DFT results

FeCoSn2Si2 (C2); LDA; density of states within about 0.4 eV of the Fermi energy 0.701 states/eV per atom
PbHgCuLiTe4 (I-4, No. 82); r2SCAN; density of states within about 0.4 eV of the Fermi energy 0.272 states/eV per atom; highest Γ-point phonon frequency of the simulation cell 330.1 cm⁻¹; ΔH_mix relative to Cu2HgPbTe4 (I-42m) and Li2HgPbTe4 (I-42m) -2.363 meV atom⁻¹
C4Nb5Mo3 (Cm, No. 8); vdW-DF-cx; density of states within about 0.4 eV of the Fermi energy 0.446 states/eV per atom
B2 CoHf (Pm-3m); r2SCAN; density of states within about 0.4 eV of the Fermi energy 0.431 states/eV per atom; DOS spin polarization near E_F 64.66 %; highest Γ-point phonon frequency of the simulation cell 187.9 cm⁻¹; max. atomic spin moment m_s 1.413 Bohr magnetons
ScAgGa (Cmcm); r2SCAN; density of states within about 0.4 eV of the Fermi energy 0.627 states/eV per atom
Sc4P3S (Pm-3m, No. 221); LAK; density of states within about 0.4 eV of the Fermi energy 0.220 states/eV per atom
MnTl12 (Im-3); PBEsol; density of states within about 0.4 eV of the Fermi energy 0.543 states/eV per atom; DOS spin polarization near E_F -16.51 %; Hill shear modulus 7.78 GPa; VRH-averaged elastic modulus E 21.81 GPa; C11 48.96 GPa; C12 30.75 GPa
Sn4P7N (R3, No. 146); r2SCAN; density of states within about 0.4 eV of the Fermi energy 0.210 states/eV per atom; ΔH_mix relative to SnN2 (Pa-3) and SnP2 (Pa-3) 61.41 meV atom⁻¹
1T-MnSe2; vdW-DF-cx; density of states within about 0.4 eV of the Fermi energy 0.607 states/eV per atom; DOS spin polarization near E_F -21.41 %; max. atomic spin moment m_s 2.983 Bohr magnetons; vs observed: MnSe2 (pyrite, Pa-3): ordered moment = 5 μB (for Mn)
Ga2Sb (P63/mmc, No. 194); HSE06; density of states within about 0.4 eV of the Fermi energy 0.310 states/eV per atom; highest Γ-point phonon frequency of the simulation cell 128.6 cm⁻¹
Ni10PdMn (C2/m, No. 12); HSE06 (remark: doubtful: the cell isn't fully relaxed); density of states within about 0.4 eV of the Fermi energy 0.224 states/eV per atom; DOS spin polarization near E_F -5.82 %; max. atomic spin moment m_s 4.003 Bohr magnetons
In3NiCo2 (P4/mmm, No. 123); r2SCAN; density of states within about 0.4 eV of the Fermi energy 0.605 states/eV per atom; DOS spin polarization near E_F -34.83 %; highest Γ-point phonon frequency of the simulation cell 212.7 cm⁻¹; max. atomic spin moment m_s 1.085 Bohr magnetons
rock-salt HgSe (Fm-3m); PBEsol; density of states within about 0.4 eV of the Fermi energy 0.441 states/eV per atom; highest Γ-point phonon frequency of the simulation cell 162.2 cm⁻¹
Sn3Cu4Au (Pmm2, No. 25); HSE06; density of states within about 0.4 eV of the Fermi energy 0.334 states/eV per atom
Sn5HgSe6 (C2/m); PBEsol; density of states within about 0.4 eV of the Fermi energy 0.290 states/eV per atom; Hill shear modulus 18.17 GPa; VRH-averaged elastic modulus E 49.29 GPa; Hill-averaged Poisson ratio 0.356; longitudinal sound speed in the polycrystalline material 3.452 km s⁻¹; isotropic aggregate V_S 1.632 km s⁻¹
Mn6V3NbTa2 (Cmmm, No. 65); AM05; density of states within about 0.4 eV of the Fermi energy 0.522 states/eV per atom
L10 IrMn (P4/mmm), +5.4% shear strain between [110] and [001]; r2SCAN; density of states within about 0.4 eV of the Fermi energy 1.107 states/eV per atom; highest Γ-point phonon frequency of the simulation cell 267.6 cm⁻¹; max. atomic spin moment m_s 3.437 Bohr magnetons; strain energy per atom 19.38 meV atom⁻¹; tangential stress 8.337 GPa
NiCo2Au3O6 (C2/m, No. 12); GAM (remark: not the ground state; doubtful: the run may have ended in a false, metastable or unconverged electronic or spin state); density of states within about 0.4 eV of the Fermi energy 0.487 states/eV per atom; max. atomic spin moment m_s 0.000 Bohr magnetons
VTa2N3 (P-62c, No. 190); LAK; density of states within about 0.4 eV of the Fermi energy 0.215 states/eV per atom
Al2CTe (P-4m2, No. 115); r2SCAN; density of states within about 0.4 eV of the Fermi energy 0.166 states/eV per atom; highest Γ-point phonon frequency of the simulation cell 630.6 cm⁻¹
GaMoNbTi (Cmm2, No. 35); r2SCAN; density of states within about 0.4 eV of the Fermi energy 0.478 states/eV per atom
CuPt-ordered GaSb0.5As0.5 (R3m, No. 160), 1 + 1 superlattice; r2SCAN; density of states within about 0.4 eV of the Fermi energy 0.033 states/eV per atom
ordered In0.5Ga0.5P (C2/m, No. 12); MS-B86bl; density of states within about 0.4 eV of the Fermi energy 0.480 states/eV per atom
Sn3Ge2Pb7 (Cm, No. 8); r2SCAN+rVV10; density of states within about 0.4 eV of the Fermi energy 0.217 states/eV per atom
HfV2Rh9 (P-3m1), +0.8% biaxial strain in the (0001) plane; HSE06; density of states within about 0.4 eV of the Fermi energy 0.438 states/eV per atom; strain energy per atom 3.154 meV atom⁻¹; average in-plane stress (tensile positive) 4.578 GPa
Al3Co4Ge (Pmmm, No. 47); HSEsol; density of states within about 0.4 eV of the Fermi energy 0.257 states/eV per atom; DOS spin polarization near E_F 16.84 %; max. atomic spin moment m_s 0.881 Bohr magnetons
AuAg2Pt3Ca3Sr3 (C2, No. 5), +1.2% biaxial strain in the (100) plane; PBEsol; density of states within about 0.4 eV of the Fermi energy 0.409 states/eV per atom; strain energy per atom 2.276 meV atom⁻¹; average in-plane stress (tensile positive) 1.165 GPa
TiHf5S6 (P-62m, No. 189), +2% biaxial strain in the (0001) plane; r2SCAN+SOC; density of states within about 0.4 eV of the Fermi energy 0.134 states/eV per atom; strain energy per atom 11.45 meV atom⁻¹; average in-plane stress (tensile positive) 5.351 GPa
WScMgCaO6 (Cm, No. 8); PBEsol; density of states within about 0.4 eV of the Fermi energy 0.424 states/eV per atom; Hill shear modulus 81.10 GPa; VRH-averaged elastic modulus E 210.6 GPa; highest Γ-point phonon frequency of the simulation cell 780.1 cm⁻¹; ΔH_mix relative to Ca2ScWO6 (C2/m) and Mg2ScWO6 (C2/m) 13.43 meV atom⁻¹; Hill-averaged Poisson ratio 0.298
Sn3NiSr (Fmm2, No. 42); PBEsol; density of states within about 0.4 eV of the Fermi energy 0.364 states/eV per atom
InGeSb (P213, No. 198), on the lattice of AuGeSb; LDA; density of states within about 0.4 eV of the Fermi energy 0.539 states/eV per atom
BiRh2Mn2Sb (P-4m2, No. 115); PBEsol+SOC; density of states within about 0.4 eV of the Fermi energy 0.693 states/eV per atom; max. atomic spin moment m_s 3.714 Bohr magnetons; maximum on-site orbital magnetic moment (absolute value) 0.045 Bohr magnetons